Calculated properties

Q: What does LDA give for Nb2TaSiGe5 (space group C2) (-1.2% biaxial strain in the (001) plane) (remark: doubtful)?
A: The density of states within about 0.2 eV of the Fermi level is 0.395 states/eV per atom.

Task: estimate the HSEsol result for the Al-W-Mo compound Al3W3Mo2 (space group Cmm2, #35).
Answer: density of states within about 0.2 eV of the Fermi level 0.338 states/eV per atom

Task: estimate the MS-B86bl result for the Pt-Ni-Pb compound Pt2Ni3Pb4 (space group P3m1, #156) (ε_biax = -0.75% in the (0001) plane).
Answer: density of states within about 0.2 eV of the Fermi level 0.512 states/eV per atom

Task: estimate the HSE06 result for the titanium carbide TiC (space group P-6m2, #187) (cell parameters taken from MoC).
Answer: density of states within about 0.2 eV of the Fermi level 0.116 states/eV per atom

Q: What does HSE06 give for Mg4IrPtAl2 (space group P-6m2)?
A: The density of states within about 0.2 eV of the Fermi level is 0.334 states/eV per atom.

Q: What does r2SCAN-L give for the Nb-Mo compound NbMo7 (space group P4/mmm, #123)?
A: The density of states within about 0.2 eV of the Fermi level is 0.546 states/eV per atom.

Task: estimate the PBEsol result for the palladium boride Pd2B (space group I4/mcm, #140).
Answer: density of states within about 0.2 eV of the Fermi level 0.391 states/eV per atom

Q: What does HSE06 give for the cobalt silver antimonide CoAgSb6 (space group R-3, #148)?
A: The density of states within about 0.2 eV of the Fermi level is 0.431 states/eV per atom.

Task: estimate the WC result for the Zr-Nb-Co compound Zr2NbCo2 (space group Immm, #71).
Answer: density of states within about 0.2 eV of the Fermi level 0.908 states/eV per atom

Q: What does HSE06 give for the Sc-Ir-Ga compound ScIr2Ga (space group Fm-3m, #225)?
A: The density of states within about 0.2 eV of the Fermi level is 0.063 states/eV per atom.

Task: estimate the r2SCAN result for the nickel palladium germanide NiPdGe2 (space group P21/m, #11).
Answer: density of states within about 0.2 eV of the Fermi level 0.273 states/eV per atom

Q: What does HSE06 give for the Cs-Na-Mg-Pb compound CsNaMgPb (space group Ama2, #40) (-0.75% [001] uniaxial strain) (remark: doubtful: the average over energy may be far from the value at the Fermi level itself, and can even change the other way)?
A: The density of states within about 0.2 eV of the Fermi level is 0.194 states/eV per atom.

Q: What does r2SCAN give for In3B2P5 (space group P4/mmm, #123)?
A: The density of states within about 0.2 eV of the Fermi level is 0.328 states/eV per atom.

Q: What does r2SCAN give for Zr3HfSb2As2 (space group P3m1, #156) (remark: doubtful)?
A: The density of states within about 0.2 eV of the Fermi level is 0.251 states/eV per atom.

Q: What does PBEsol+SOC give for the uranium nickel phosphide UNi2P2 (space group I4/mmm, #139) (+2.25% [110] uniaxial strain)?
A: The density of states within about 0.2 eV of the Fermi level is 1.337 states/eV per atom, the largest spin moment on one atom is 1.250 μB and the largest orbital moment on one atom, in size is 1.519 μB.

Task: estimate the HSE12 result for the Ni-Ag-Sn compound NiAgSn2 (space group P21/m, #11) (-3% [010] uniaxial strain).
Answer: density of states within about 0.2 eV of the Fermi level 0.268 states/eV per atom

Q: What does PBEsol+SOC give for the Pd-Mn compound Pd8Mn (space group I4/mmm, #139)?
A: The density of states within about 0.2 eV of the Fermi level is 1.413 states/eV per atom, the largest spin moment on one atom is 3.866 μB and the largest orbital moment on one atom, in size is 0.015 μB.

Task: estimate the vdW-DF-cx result for the Au-Cu compound Au2Cu3 (space group R-3m, #166) (cell parameters taken from Au2Ag3).
Answer: density of states within about 0.2 eV of the Fermi level 0.319 states/eV per atom

Task: estimate the M06-SX result for the Ag-Cu compound Ag3Cu5 (space group P2/m, #10) (remark: doubtful: the k-mesh, or the interpolation on it, may be too coarse).
Answer: density of states within about 0.2 eV of the Fermi level 0.196 states/eV per atom

Q: What does mBEEF give for the Y-Sc-In compound YScIn6 (space group P4/mmm, #123)?
A: The density of states within about 0.2 eV of the Fermi level is 0.427 states/eV per atom.

Q: What does r2SCAN give for the Cu-Ni-Sn compound Cu3Ni3Sn2 (space group Pm, #6) (ε_biax = -2.4% in the (010) plane)?
A: The density of states within about 0.2 eV of the Fermi level is 0.430 states/eV per atom, the energy relative to the unstrained cell is 13.69 meV/atom and the mean in-plane stress, positive in tension is -7.104 GPa.

Q: What does r2SCAN give for the Ru-Au compound Ru5Au (space group P4/mmm, #123) (cell parameters taken from Pt5Au)?
A: The density of states within about 0.2 eV of the Fermi level is 1.199 states/eV per atom, the shear modulus (Hill average) is 80.03 GPa, the Young's modulus (Hill average) is 202.3 GPa, the elastic constant C11 is 326.0 GPa, the elastic constant C12 is 50.61 GPa and the elastic constant C13 is 88.57 GPa.

Task: estimate the r2SCAN result for MoWY2Si2C (space group Cm, #8) (+2% [001] uniaxial strain, lateral dimensions fixed).
Answer: density of states within about 0.2 eV of the Fermi level 0.246 states/eV per atom, energy relative to the unstrained cell 4.890 meV/atom and uniaxial stress, positive in tension 4.435 GPa

Task: estimate the BEEF-vdW result for the Co-Ni-Ag-Al compound CoNiAg2Al6 (space group Amm2, #38).
Answer: density of states within about 0.2 eV of the Fermi level 0.246 states/eV per atom